Calculated properties

formula & space group & system & theory & result & expt. \\
\hline
Mg2Zn3O5 & R3m & at 4 GPa & DFT-PBE & a-axis lattice constant 3.239 Å; unit cell dimension c 39.42 Å; mass density 4.518 g/cm^3; mean nearest-neighbour distance 1.974 Å; shortest Mg–neighbor distance in the first coordination shell 1.965 Å; distance from Mg to its farthest first-shell neighbor 1.971 Å & - \\
ZrSiS & P4/nmm, tetragonal & - & DFT-PBEsol & a-axis lattice constant 3.515 Å; unit cell dimension c 8.041 Å; mass density 5.061 g/cm^3; mean nearest-neighbour distance 2.585 Å; shortest S–neighbor distance in the first coordination shell 2.635 Å; distance from S to its farthest first-shell neighbor 2.813 Å & a = 3.55, c = 8.07 Å (PbFCl type, X-ray diffraction), density = 4.91 g/cm³ (tetragonal, directly measured density) \\
AlCo$_2$Ti & P4/mmm, tetragonal & - & DFT-PBE & a-axis lattice constant 4.108 Å; unit cell dimension c 2.939 Å; mass density 6.453 g/cm^3; mean nearest-neighbour distance 2.525 Å & - \\
Al$_4$IrPt$_3$ & R3, rhombohedral & -2% [0001] uniaxial strain & DFT-PBEsol & a-axis lattice constant 6.933 Å; unit cell dimension c 8.209 Å; mass density 12.91 g/cm^3; mean nearest-neighbour distance 2.550 Å; shortest Pt–neighbor distance in the first coordination shell 2.554 Å; distance from Pt to its farthest first-shell neighbor 3.030 Å & - \\